Computed values

ωB97M-V//ωB97X-D3(BJ) predicts that the gas-phase dissociative ionization e⁻ + Ni(CO)3(PMe3) → Ni(CO)2(PMe3)⁺ + CO + 2 e⁻ (remark: not checked against measurements; far from the other functionals; the double hybrid and the other functionals disagree) has a thermochemical threshold energy at 0 K of 7.52 eV. PBE0-D3(BJ)//ωB97X-D3(BJ) gives dissociative electron ionisation of isolated MnBr(CO) (products: MnBr, CO⁺, 2 e⁻) (remark: not checked against measurements) a thermochemical threshold energy at 0 K of 14.72 eV. PBE0-D3(BJ)//ωB97X-D3(BJ) predicts that the gas-phase dissociative electron attachment e⁻ + InMe2(SiCl3) → InMe(SiCl3) + CH3⁻ (remark: not checked against measurements) has a thermochemical threshold energy at 0 K of 2.64 eV. r2SCAN-D4//ωB97X-D3(BJ) gives the gas-phase dissociative ionization e⁻ + IrCl(NH2) → Ir(NH2)⁺ + Cl + 2 e⁻ (remark: not checked against measurements; a ground state's spin is unsure) a thermochemical threshold energy at 0 K of 12.16 eV. PBE0-D3(BJ)//ωB97X-D3(BJ) predicts that the gas-phase dissociative electron attachment e⁻ + Ta(NtBu)Br2 → Ta(NtBu)Br⁻ + Br (remark: not checked against measurements; includes a large, rough spin-orbit shift) has a thermochemical threshold energy at 0 K of 3.06 eV. ωB97M-V//ωB97X-D3(BJ) predicts that the Ru(PF$_3$)$_3$⁺ + PF$_3$⁻ channel in the electron-impact ion-pair dissociation of gas-phase Ru(PF$_3$)$_4$ (remark: not checked against measurements) has a thermochemical threshold energy at 0 K of 9.41 eV. ωB97M-V//ωB97X-D3(BJ) predicts that the gas-phase ion-pair formation e⁻ + WCp2H → WCpH⁺ + Cp⁻ + e⁻ (remark: not checked against measurements) has a thermochemical threshold energy at 0 K of 9.94 eV. r2SCAN-D4//ωB97X-D3(BJ) gives the dissociative ionization channel e⁻ + Ni(O$_2$CH) → O$_2$CH⁺ + Ni + 2e⁻ (gas phase, rearranged cation) (remark: not checked against measurements; an electronic state is unsure) a thermochemical threshold energy at 0 K of 11.62 eV. r2SCAN-D4//ωB97X-D3(BJ) gives electron-impact dissociative attachment of ZrH$_2$Cl gas forming ZrHCl and H⁻ (remark: not checked against measurements; a structure keeps a stray imaginary mode) a thermochemical threshold energy at 0 K of 2.32 eV. r2SCAN-D4//ωB97X-D3(BJ) predicts that the gas-phase EI fragmentation pathway GeOBr + e⁻ → GeBr + O⁺ + 2e⁻ (remark: not checked against measurements) has a thermochemical threshold energy at 0 K of 18.01 eV. ωB97M-V//ωB97X-D3(BJ) gives dissociative electron capture by CrF yielding Cr⁻ + F in the gas phase (remark: not checked against measurements) a thermochemical threshold energy at 0 K of 4.41 eV. B2GP-PLYP-D3(BJ)//ωB97X-D3(BJ) predicts that the gas-phase electron-impact dissociative ionization e + SiH$_2$(NSi$_2$H$_6$) → SiH(NSi$_2$H$_6$)⁺ + H + 2e (remark: not checked against measurements) has a thermochemical threshold energy at 0 K of 10.30 eV.